Calculated properties

crystal, case, method, remark, result
AlN(0001) surface with 3/4 of the topmost Al atoms terminated by NH2 and the remaining 1/4 by NH3, "surface N atom (bonded to 2 H and Al; accepting 3 H bonds from N, donating an H bond to N; level with the adsorbate-free surface's top heavy atom) beside reacted HF (split into F (on Al) and H (on N)), θ = 1.00 nm⁻²", r²SCAN+rVV10, the slab has an unscreened polarization field; other products may be lower, distance from N to its nearest bonded H neighbour 1.01 angstrom; distance from N to its farthest bonded H neighbor 1.02 angstrom; N-Al bond distance 1.85 angstrom; hydrogen-bond distance from the donated H to the N acceptor 2.23 angstrom; closest H···acceptor contact distance in hydrogen bonds received from N–H groups 2.07 angstrom
a-InGaZnO4 functionalized with OH at 6.9 groups/nm², "N atom (bonded to 2 H and N, and to Ga of the surface; donating 2 H bonds to O) of intact adsorbed N2H4, θ = 0.86 nm⁻²", r²SCAN+rVV10, "one small patch, and a learned potential made the glass; the surface is metastable, as it has a lower form", distance from N to its nearest bonded H neighbour 1.02 angstrom; distance from N to its farthest bonded H neighbor 1.03 angstrom; nitrogen–nitrogen bond length 1.44 angstrom; distance from adsorbate N to the bonded surface Ga atom 2.12 angstrom; shortest H···O distance as hydrogen-bond donor 2.05 angstrom; vertical distance above the highest heavy atom of the adsorbate-free surface -1.6 angstrom
(0001)-oriented β-Si3N4 with surface concentrations of 6.0 × 10¹⁴ NH2/cm² and 6.0 × 10¹⁴ NH/cm², "surface N atom (bonded to 2 H and Si, and to Hf of the adsorbate; 0.1 Å above the adsorbate-free surface's top heavy atom) beside the adsorbed product of the step N-Hf(NEtMe)3* + NH3 → N-Hf(NH2)(NEtMe)2* + HNEtMe (earlier: Hf(NEtMe)4 binds at N-H and loses NEtMe as HNEtMe), θ = 0.67 nm⁻²", r²SCAN+rVV10, the product may have lower forms, distance from N to its nearest bonded H neighbour 1.01 angstrom; distance from N to its farthest bonded H neighbor 1.02 angstrom; N-Si bond distance 1.76 angstrom; N(surface)-Hf(adsorbate) bond distance 2.57 angstrom
"hydroxylated monoclinic HfO2(-111), with 2.3 terminal OH and 2.3 bridging OH per nm²", "N atom (bonded to 3 H, and to Hf of the surface; donating an H bond to O) of intact adsorbed NH3, coverage 0.76 per nm²", r²SCAN+rVV10, -, distance from N to its nearest bonded H neighbour 1.01 angstrom; distance from N to its farthest bonded H neighbor 1.03 angstrom; distance from adsorbate N to the bonded surface Hf atom 2.35 angstrom; hydrogen-bond distance from the donated H to the O acceptor 1.91 angstrom; vertical distance above the highest heavy atom of the adsorbate-free surface 0.5 angstrom
(101)-oriented α-cristobalite SiO2 with a single-silanol surface concentration of 4.9 × 10¹⁴ cm⁻², "N atom (in C4H12N, which has no bond to the surface; bonded to 2 H and 2 C; donating 2 H bonds to O) of reacted HNEt2 (turned into C4H12N (with H from the slab, with no bond to the surface)), θ = 0.61 nm⁻²", r²SCAN+rVV10, other products may be lower, distance from N to its nearest bonded H neighbour 1.03 angstrom; distance from N to its farthest bonded H neighbor 1.12 angstrom; distance from N to its nearest bonded C neighbour 1.48 angstrom; distance from N to its farthest bonded C neighbor 1.49 angstrom; shortest H···O distance as hydrogen-bond donor 1.45 angstrom; vertical distance above the highest heavy atom of the adsorbate-free surface 1.3 angstrom
"fully oxygen-covered TiN(111), with the O adatoms extending the N sublattice and a third of them carrying H", "N atom (in H5N2, which has no bond to the surface; bonded to 2 H and N; donating an H bond to O) of reacted N2H4 (turned into H5N2 (with H from the slab, with no bond to the surface)), θ = 1.08 nm⁻²", r²SCAN+rVV10, an idealized termination; other products may be lower, distance from N to its nearest bonded H neighbour 1.02 angstrom; distance from N to its farthest bonded H neighbor 1.03 angstrom; nitrogen–nitrogen bond length 1.45 angstrom; hydrogen-bond distance from the donated H to the O acceptor 1.91 angstrom; vertical distance above the highest heavy atom of the adsorbate-free surface 2.6 angstrom